InAl2NAs2 [Cm], O substituting for N, 1 in 6; DFT (PBEsol); electronic DOS in a window of about ±0.4 eV centered on the Fermi energy 0.111 states/eV per atom
Li3O8Ti4 [No. 12]; DFT-LDA; electronic DOS in a window of about ±0.4 eV centered on the Fermi energy 0.256 states/eV per atom
ScGa2Al3N6 [P3m1], S substituting for N (site 4 of 6), 1 in 18; DFT-LDA (remark: doubtful: it includes the strain energy of another functional's geometry); substitutional energy 3.06 eV
CoNi4(001) slab [No. 87], 3.5 Å slab; BLYP; electronic DOS in a window of about ±0.2 eV centered on the Fermi energy 1.527 states/eV per atom; spin polarization near the Fermi level -71.57 %; maximum atom-resolved spin moment 1.878 Bohr magnetons
BeS3Te2Zn4(11-20) slab [No. 160], 7.9 Å slab; r2SCAN meta-GGA; calculated smallest valence-to-conduction band gap at the same k-point 2.449 eV
AsSc4Te3(100) slab [No. 139], 8.5 Å slab; HSEsol (remark: doubtful: it includes the strain energy of another functional's geometry); γ_surf 0.51 J m⁻²
YSeF (yttrium fluoroselenide) [No. 11], antimony-on-selenium substitution (SbSe) (site 4 of 4), 1-in-16 replacement; HSE06 hybrid DFT (remark: doubtful: the run may have ended in a false, metastable or unconverged electronic or spin state); calculated largest spacing between adjacent energy levels near the Fermi level 1.601 eV; calculated E_gap (HOMO-LUMO) 0.000 eV
Ta3Sn [Pm-3n], Cu substituting for Ta, 1 in 24; HSE06 hybrid DFT; substitutional energy 0.81 eV